Calculated properties

- Sc4HfTiO10 (Cm), Hg substituting for Sc (site 1 of 4), 1 in 12: DFT (r2SCAN) substitution energy 10.91 eV
- Sr$_3$CoZnO$_6$ (R$\bar{3}$c), copper-for-zinc substitution, 1/4 substitution: DFT (r2SCAN) (remark: doubtful: the cells may differ in a second way, such as a distortion that only some of them made, so their differences needn't come from the stated change) substitution energy 1.12 eV
- chalcopyrite CuBSe$_2$, platinum-for-copper substitution, 1/10 substitution: mBEEF (remark: doubtful: it includes the strain energy of another functional's geometry) substitution energy 1.47 eV
- LiNbO3-type MgTiO3 (R3c), Fe substituting for Mg, 1 in 8: r2SCAN+rVV10 substitution energy 3.57 eV
- CaPt$_2$In$_7$ (Fmmm), lead-for-indium substitution (12-fold site), 1/21 substitution: vdW-DF2 (remark: doubtful: it includes the strain energy of another functional's geometry) substitution energy 0.11 eV
- Cd$_2$HgZnTe$_4$ (R3m), aluminum-for-mercury substitution, 1/4 substitution: DFT-PBEsol (remark: doubtful) substitution energy 0.11 eV
- In$_6$AlP$_6$As (R3m), tin-for-indium substitution (site 1 of 6), 1/18 substitution: DFT (r2SCAN) (remark: doubtful) substitution energy 1.43 eV
- Hf$_4$FeCu$_3$ (Pmmm), palladium-for-copper substitution (next to 4 Cu, 2 Fe and 8 Hf), 1/12 substitution: DFT (r2SCAN) (remark: doubtful: the cells may differ in a second way, such as a distortion that only some of them made, so their differences needn't come from the stated change) substitution energy -1.08 eV
- BaRuIn$_3$ (R$\bar{3}$m), silver-for-ruthenium substitution, 1/7 substitution: hybrid DFT (HSE06) substitution energy 1.31 eV
- Pd12AgSn3 (P4/mmm), Pb substituting for Sn (site 1 of 2), 1 in 6: DFT-PBEsol substitution energy 1.00 eV
- Hf3Pd3Zn2 (P63/mcm), Ni substituting for Zn, 1 in 8: DFT (r2SCAN) substitution energy 0.69 eV
- CdHg3Te4 (P-4m2), Ga substituting for Hg (site 2 of 2), 1 in 12: PET-MAD-S 1.6+D3(BJ) (machine-learned potential) substitution energy -0.55 eV